DFT-PBE predicts that HfSnGeSi₃N₈ in No. 6 (P = 1.5 GPa) has an atomic volume of 12.7 Å³ per atom.
DFT-r2SCAN predicts that ordered GaP₀.₇₅As₀.₂₅ in No. 38 (P = 1.5 GPa) (remark: without LO-TO splitting) has an ω_max(Γ) of 371 cm-1.
DFT-r2SCAN predicts that ZnTiO₃ (zinc titanium oxide) in No. 221 has an atomic volume of 11.0 Å³ per atom.
PET-OMAD-S (machine-learned potential) predicts that Ga₃AlN₃As in No. 156 has an enthalpy of formation of -0.39 eV/atom.